Calculated properties

When Nb2 Se9 in P-1 is calculated with r²SCAN+rVV10 (remark: without LO-TO splitting), the top zone-centre optical mode is 327 cm-1.

When Ba5 Mn4 O21 Sm8 in I4/m is calculated with r²SCAN+U, the maximum phonon wavenumber is 599 cm-1, the highest LO phonon frequency at Γ is 589 cm-1, the first moment of the normalized phonon density of states is 259 cm-1, the Debye temperature from the mean phonon frequency is 498 K, the largest phonon band gap is 0 cm-1 and the ZPVE is 48.3 meV per atom.